{"formula": "In₅GaP₃As₃", "sg": "Cm", "xc": "DFT-PBEsol", "formation energy [eV/atom]": -0.2}
{"formula": "MgAl", "sg": "R3̄m", "case": "(112̄0) surface, 9.2 Å slab", "xc": "DFT-PBE", "mean distance to the nearest neighbour [Å]": 2.883, "distance between the film's outermost nuclei [Å]": 7.687, "shortest distance between two atoms [Å]": 2.809}
{"formula": "ordered TiSi₀.₇₅Ge₀.₂₅", "sg": "Fmmm", "case": "arsenic substitutional on silicon (next to 2 Ge, 2 Si and 8 Ti), with 8.33% arsenic", "xc": "DFT-PBEsol", "density of states within about 0.4 eV of the Fermi level [states/eV per atom]": 0.630}
{"formula": "LiZrNbCu", "sg": "Pmm2", "case": "(010) surface, 15.2 Å film", "xc": "DFT-r2SCAN", "remark": "doubtful: it includes the strain energy of another functional's geometry", "surface energy [J/m2]": 1.4}
{"formula": "MgI₂O₆", "sg": "P3", "case": "2D sheet, 1 monolayer", "xc": "DFT (LDA)", "remark": "doubtful", "electron affinity [eV]": 6.4}
{"formula": "beta-Si3N4", "sg": "P63/m", "case": "(0001) surface, 4.4 Å film", "xc": "PBE+D3(BJ)", "ionization potential [eV]": 6.0}
{"formula": "CuAu-ordered GaP₀.₅As₀.₅", "case": "at a (001) biaxial strain of +1%", "xc": "DFT-PBE", "lattice constant a [Å]": 4.017, "lattice constant c [Å]": 5.581}
{"formula": "MoSBr", "sg": "F4̄3m", "case": "(001) surface, 10.1 Å slab", "xc": "PET-OMat-S (machine-learned potential)", "surface energy [J/m2]": 0.2}